{"compound": "otherwise H-covered Si(001)-2×1 with rebonded SB steps", "system": "reaction SiH3CH3(g) → SiH2CH3* + H* (dissociative adsorption) at the two atoms of the upper terrace's last dimer (bare Si and bare Si), 4.73 nm² cell", "method": "transition-state theory on RPBE//r2SCAN+rVV10", "remark": "r2SCAN+rVV10 missed its lab check on barriers", "base-10 logarithm of the per-site rate (s⁻¹, per free site) of barrier crossing from the gas at 1 Torr and 400 °C": -0.9, "base-10 logarithm of the per-site rate (s⁻¹, per free site) of barrier crossing from the gas at 1 Torr and 600 °C": -0.2, "base-10 logarithm of the per-site rate (s⁻¹, per free site) of barrier crossing from the gas at 1 Torr and 800 °C": 0.2, "base-10 logarithm of the per-site rate (s⁻¹, per free site) of barrier crossing from the gas at 1 Torr and 1000 °C": 0.5}
{"compound": "Al7 N8 Sc1", "space_group": "Cm, No. 8", "system": "point defect Mo_Al, an ordered alloy, on the 2a site with 4 N neighbours at a mean 1.91 Å", "method": "G0W0@r2SCAN + r2SCAN relaxation energies", "remark": "less sure for a partly filled d or f shell; an unsure finite-size correction; the host's gap may be too narrow; not converged with the cell's size; not checked against measurements", "triple donor level (+3/+2) above E_v [eV]": 1.37}
{"compound": "gaseous SiHBrI2", "system": "name: bromodiiodosilane", "method": "binary-encounter-Bethe (BEB) theory on Hartree-Fock orbitals with an ωB97M-V threshold", "remark": "not checked against measurements", "maximum total EI cross section [Å²]": 17.1, "electron kinetic energy at the ionisation cross-section peak (E_peak) [eV]": 58}
{"compound": "scandium and vanadium co-doped ZrO2, monoclinic P21/c polymorph, 6.25% and 6.25% of cation sites respectively", "system": "stress-free, one quasi-random Zr28Sc2V2O64 cell", "method": "DFT-HSE06", "remark": "not checked against measurements", "short lattice constant of the pseudocubic cell [Å]": 5.121, "intermediate pseudocubic lattice parameter [Å]": 5.158, "longest pseudocubic lattice constant [Å]": 5.348}
{"compound": "w-AlN", "system": "point defect S_N, charge +1, no free-carrier scattering, averaged over directions", "method": "HSE06 (partly with r2SCAN force constants) + T-matrix and Boltzmann transport", "remark": "the same calculation in r2SCAN missed its lab check on dopants that give free carriers; the defect's scattering is probably a little low", "concentration of defects at which the phonon thermal conductivity at room temperature falls by 10% [per cm³]": 8.2e+18, "concentration of defects at which the phonon thermal conductivity at room temperature falls by 50% [per cm³]": 1.5e+20}
{"compound": "amorphous SiO2 with 4.1 OH per nm²", "system": "N atom (in C4H12N, which has no bond to the surface; bonded to 3 H and C; donating 2 H bonds to O) of reacted tBuNH2 (turned into C4H12N (with H from the slab, with no bond to the surface)), coverage 0.69 per nm²", "method": "r2SCAN on r2SCAN+rVV10 geometries", "remark": "one small patch, and a learned potential made the glass; the surface is metastable, as it has a lower form; other products may be lower", "N Bader charge (ground state) [e]": -1.22, "Bader charge of N with the core hole (hole charge included) [e]": -1.30, "increase in the adsorbate's Bader electron population with the core hole (an overestimate of the charge transfer)": 0.14}
{"compound": "CuAu-type InGaAs2", "system": "point defect As_In, net spin 0 μB at charge +2 and 1 μB at charge +1", "method": "HISS", "remark": "such values missed their lab check", "vertical emission energy for recombination of a conduction band electron with the defect in charge state +2 [eV]": 0.18, "vertical electron photoionization energy of the defect in charge state +1 [eV]": 0.57, "vertical emission energy for radiative capture of a hole by the defect in charge state +1 [eV]": 0.38, "vertical absorption energy for exciting a valence band electron to the defect at charge +2 [eV]": 0.77}
{"compound": "amorphous 2:1:2 indium-gallium-zinc oxide", "system": "hydroxyl's O at interstitial H (charge +1)", "method": "LAK with a full core hole on r2SCAN geometries", "remark": "such values missed their lab check; a learned potential made the glass; some sites aren't minima in HSE06; some sites include a lasting rearrangement of the glass", "mean O K-edge absorption onset over 14 sites (cross-section threshold 0.25 Mb, 1 eV broadening, calibrated to the measured ZnO peak) [eV]": 533.44, "photon energy at which the O K-edge absorption cross-section rises to 0.25 Mb (lowest of 14 sites, 1 eV broadening, calibrated on the experimental ZnO peak) [eV]": 532.65, "photon energy at which the O K-edge absorption cross-section rises to 0.25 Mb (highest of 14 sites, 1 eV broadening, calibrated on the experimental ZnO peak) [eV]": 534.50, "spread (1 s.d.) of the X-ray absorption onset at the oxygen K edge among 14 sites [eV]": 0.54, "O K-edge absorption onset averaged over the 3 sites bonded to 2 In and 1 Zn (0.25 Mb threshold, 1 eV broadening, calibrated to the measured ZnO peak) [eV]": 532.96, "O K-edge absorption onset averaged over the 3 sites bonded to 1 In and 1 Zn (0.25 Mb threshold, 1 eV broadening, calibrated to the measured ZnO peak) [eV]": 533.43}
{"compound": "Pca2₁ Hf0.5Zr0.5O2 with 6.25% Ce on the cation sites", "system": "stress-free, one quasi-random Hf15Zr15Ce2O64 cell, uniform polarization reversal with oxygen crossing the cation planes, through Pbcm", "method": "HSE06 on r2SCAN+rVV10 geometries", "calculated band gap E_g (at the transition state) [eV]": 3.99}
{"compound": "monoclinic HfO2", "space_group": "P21/c, No. 14", "system": "point defect Ta_Hf, charge -1, spin 1, about C1 symmetry, nucleus: O with 3 Hf at 2.12 to 2.24 Å and 1 Ta at 2.21 Å, 2.21 Å from the atom with the most spin", "method": "DD-PBE0 on HSE06 geometries", "¹⁷O isotropic hyperfine coupling constant [MHz]": 0.84, "A_dip(¹⁷O) (A∥ = A_iso + 2A_dip) [MHz]": -2.66, "oxygen-17 quadrupole coupling constant (QCC) [MHz]": -1.01, "Voronoi atomic spin population ρ [electrons]": 0.073}
{"compound": "Mo(110), with half a layer of O in threefold hollows (2×1)", "system": "surface Mo atom (bonded to O and 10 Mo, and to N of the adsorbate; 1.0 Å below the adsorbate-free surface's top heavy atom) beside intact adsorbed BuNH2, coverage 0.89 per nm²", "method": "RPBE ΔSCF on r2SCAN+rVV10 geometries", "remark": "its lab check passed, but had no case like this", "Mo 3d5/2 binding energy (referenced to the Fermi level, calibrated to one measured line) [eV]": 228.09, "molybdenum 3d5/2 core-electron binding energy shift (ΔCEBE) from the same level in the substrate [eV]": 0.19}
{"compound": "dissociation of CoS⁺ into Co and S⁺ in the gas phase", "method": "ωB97M-V//ωB97X-D3(BJ)", "remark": "not checked against measurements; the double hybrid and the other functionals disagree", "dissociation energy (T = 0 K) [eV]": 5.67}
{"compound": "a-InGaZnO4 (low density, 4.75 g/cc)", "system": "Zn atom (bonded to 4 O at 1.91 to 2.13 Å), defect-free, quenched sample 2", "method": "LAK on r2SCAN geometries", "remark": "such values missed their lab check; a learned potential made the glass", "⁶⁷Zn NMR quadrupolar coupling parameter C_Q [MHz]": 23.5}
{"compound": "one Mg atom on free-standing monolayer 1H-WSe2 with a vacancy of one W and all its six Se neighbours", "system": "where it lands, in a periodic sheet of 74 atoms", "method": "HSE06+rVV10 on r2SCAN+rVV10 geometries", "HOMO energy relative to the vacuum level on the atom's side [eV]": -5.63, "ε_LUMO relative to E_vac on the atom's side [eV]": -5.11}
{"compound": "gaseous 4-MeOC6H4NH2", "system": "name: 4-methoxyaniline", "method": "PBE0-D3(BJ)//ωB97X-D3(BJ)", "remark": "not checked against measurements; the ion is at best metastable", "adiabatic electron affinity (anion is a weakly bound complex of fragments) [eV]": -0.57, "VDE of the anion (dissociated into weakly bound fragments) [eV]": 2.32}
{"compound": "gas-phase reaction SiH3Br → SiH2 + HBr", "method": "PBE0-D3(BJ)", "magnitude of the imaginary frequency at the transition state [1/cm]": 515, "transition-state Si-H bond length (bond being broken) [Å]": 2.323, "transition-state Si-Br bond length (bond being broken) [Å]": 2.791, "R_TS(Br-H) for bond formation [Å]": 1.447}
{"compound": "NiSi(010) slab with one Ti atom substituted at the Ni site 5.0 Å below its Ni/Si-terminated surface", "system": "axes b < a < c", "method": "r2SCAN+rVV10 on rescaled rev-vdW-DF2 geometries", "remark": "the same calculation in rev-vdW-DF2 missed its lab check on pure metals", "formation energy of substitutional Ti on the Ni site, referenced to solid Ti and ferromagnetic solid Ni [eV]": 1.51}
{"compound": "Ge (Fd-3m) with B on 3.12% of the Ge sites (1.4×10²¹ cm⁻³)", "system": "periodic array of neutral dopants, at the undoped r2SCAN lattice, no spin-orbit coupling, conduction band edge taken at L", "method": "HSE06 on r2SCAN geometries", "remark": "not checked against measurements", "VBM position above E_F in the charged, jellium-compensated undoped cell with the same hole count [eV]": 0.492}
{"compound": "As in place of one W atom 4.4 Å below the W(110) surface", "method": "r2SCAN+rVV10 on rescaled rev-vdW-DF2 geometries", "remark": "the same calculation in rev-vdW-DF2 missed its lab check on pure metals", "substitution energy of As for W (As referenced to gas-phase AsH3 minus 3/2 H2, W to solid W) [eV]": 1.18}
{"compound": "aqueous cleavage of the Si-N bond of Si(OSi(OH)3)(OH)2-NHSiH3 (a cluster model of nitride with silica on it) by acid hydrolysis with H3O⁺", "system": "3 further explicit waters, etchant at 1 mol/L, associative path", "method": "ωB97M-V/C-PCM//B3LYP-D4", "remark": "this method missed its lab check; ωB97M-V's Si-N barriers are far below those from measured etch rates", "activation free energy at 25 °C (largest rise from the reactants or any earlier minimum) [kJ/mol]": 35.1, "lg(k/s⁻¹) per bond from Eyring theory at 25 °C and c(etchant) = 1 mol/L": 6.6}
{"compound": "gas-phase dissociative electron attachment e⁻ + ZrCl3(acac) → ZrCl3 + acac⁻", "system": "acac: acetylacetonato", "method": "r2SCAN-D4//ωB97X-D3(BJ)", "remark": "not checked against measurements", "reaction threshold energy from thermochemistry at 0 K [eV]": 2.40}
{"compound": "amorphous In-Ga-Zn oxide (In:Ga:Zn = 2:2:1)", "system": "O atom (bonded to 1 In, 1 Ga and 1 Zn at 1.78 to 2.16 Å), defect-free, quenched sample 4", "method": "LAK on r2SCAN geometries", "remark": "such values missed their lab check; a learned potential made the glass", "C_Q(¹⁷O) [MHz]": -3.16}
{"compound": "an O vacancy with added N near the interface of amorphous Al2O3 on amorphous InGaZnO4", "system": "1.2 Å into the amorphous Al2O3 from interface 1", "method": "DFT-r2SCAN", "remark": "one site in one model; a metastable level in HSE06; the glass itself may hold the carrier; includes a wider rearrangement of the stack; the same calculation in HSE06 missed its lab check", "ε(+3/+2) − E_VBM, a-InGaZnO4 [eV]": 0.34}
{"compound": "C", "space_group": "Fd-3m", "system": "interstitial C next to interstitial H, in its lowest form at each charge", "method": "DFT-HSE06", "charge-state +1 relaxation volume, Fermi level pinned to the valence band edge [Å³]": 12.4, "relaxation volume at charge +1, Fermi level at the bottom of the conduction band [Å³]": 13.2, "lowest (most negative or least positive) strain derivative of the formation energy among defect orientations, (001) biaxial tension, charge state +1, Fermi level at the valence band maximum [meV/%]": -787, "max. slope of formation energy vs. (001) biaxial tensile strain across orientational variants of the defect, q = +1, E_F = VBM [meV/%]": -341, "dE_f/dε for uniaxial stress ∥ [110] (ε > 0 in tension, q = +1, E_F = E_VBM, min. over orientations) [meV/%]": -414, "upper limit over orientations of the formation energy vs. tensile strain slope, uniaxial stress along [110], charge +1, Fermi energy at the valence band edge [meV/%]": -143}